- reaction Me-amd* + O* → CH3NC(CH3)NCH2* + OH* on Ru(10-15), Me-amd: N,N'-dimethylacetamidinate: r2SCAN+rVV10//rev-vdW-DF2 (remark: not checked against measurements) reaction energy relative to isolated adsorbed species, without coadsorbate interactions 0.24 eV
- clean (110) facet of Mo, reaction MoO2Cl2 → MoO2Cl* + Cl* at a full inhibitor layer of (diethylamino)trimethylsilane (bound by SiMe3(NEt2) → C4H10N* + SiC3H9*; 1.3 per nm²), less one molecule per cell,, surface cell area 1.54 nm²: rev-vdW-DF2//r2SCAN+rVV10 (remark: not checked against measurements) adsorbed-product state energy with respect to the isolated reactants -5.26 eV
- a-Al$_2$O$_3$ slab with 7.2 surface OH per nm², reaction O-H* + SiMe(NMe2)3 → O-SiMe(NMe2)2* + HNMe2 (SiMe(NMe2)3 = tris(dimethylamino)(methyl)silane), surface cell area 1.11 nm²: optB88-vdW//r2SCAN+rVV10 (remark: not checked against measurements; one patch of a glass that a learned potential made; the gaseous product is hardly bound there; the slab has a lower form) adsorbed-product state energy with respect to the isolated reactants -0.59 eV
- a-SiO$_2$ slab with 4.1 surface OH per nm², reaction O-[C3H9Si]* + HfCp2Cl2 → O-Hf(C5H5)2Cl* + [C3H9Si]Cl (HfCp2Cl2 = dichlorobis(cyclopentadienyl)hafnium) at a full inhibitor layer of (dimethylamino)trimethylsilane (bound by SiMe3(NMe2) + H* → SiC3H9* + C2H7N; 2.8 per nm²), surface cell area 1.45 nm²: optB88-vdW//r2SCAN+rVV10 (remark: not checked against measurements; one patch of a glass that a learned potential made; the slab has a lower form) adsorbed-product state energy with respect to the isolated reactants 0.08 eV, reaction energy from the separated reactants to the separated products 0.34 eV
- CCHCH$_2$CCCH$_2$CHC* + O* → CCHCH$_2$CCCHCHC* + OH* step on the (211) surface of Rh: optB88-vdW//rev-vdW-DF2 (remark: not checked against measurements) reaction energy relative to isolated adsorbed species, without coadsorbate interactions -0.61 eV
- the reaction cyclo[CH2CH2CHCHCH]* → CpH* + H* on Al/Ir-terminated IrAl(110): RPBE//rev-vdW-DF2 (remark: not checked against measurements) reaction energy relative to isolated adsorbed species, without coadsorbate interactions -0.48 eV